Calculated properties

formula & symmetry & case & method & result \\
\hline
cubic Ba4MgO12Sb3 & Im-3m, no. 229 & (210) facet & r2SCAN meta-GGA & vacuum work function 3.37 eV \\
TlInSe2 & R3m & temperature: 300, bands: hse06, carriers: electrons, doping: 19 & AMSET without the carriers' screening of phonons (r²SCAN's bands fitted to HSE06's, with spin-orbit coupling) & Seebeck coefficient calculated with AMSET at room temperature and an electron concentration of 10¹⁹ cm⁻³ -235 μV/K; (S²σ)_max (n-type, T = 300 K, AMSET) 13.2 μW/(cm K²); maximum n-type power factor along the best axis at room temperature (AMSET) 16.2 μW/(cm K²); n-type power factor anisotropy at room temperature (AMSET, best-axis peak over worst-axis value at the same doping) 1.4; maximum n-type thermoelectric figure of merit at room temperature for an assumed κ_L 0.24 \\
tetragonal C3Pr4Si8W8 & P4/mmm, no. 123 & - & r2SCAN meta-GGA & ΔH_f -0.40 eV/atom \\
monoclinic O11V4Zn & C2/m, no. 12 & - & r2SCAN meta-GGA & net magnetic moment μ 0.00 μ_B/atom \\
BeCr2O4 & Fd-3m & temperature: 300 & Boltzmann equation in r²SCAN+U & mean fractional linewidth ⟨Γ/ω⟩ at room temperature from the r2SCAN+U phonon Boltzmann equation 0.36 %; off-diagonal share of the phonon thermal conductivity at room temperature in an r2SCAN+U BTE calculation 1.19 % \\
monoclinic Cd7In3Rb3Sb13Tl & Cm, no. 8 & - & r²SCAN+rVV10 & average volume per atom 32.9 Å3/atom \\
Nb2CN & R-3m & - & r2SCAN meta-GGA & incompressibility 305 GPa \\
Ba6SrZr(BO3)6 & R-3 & - & HSE06 hybrid DFT & computed energy band gap 5.88 eV \\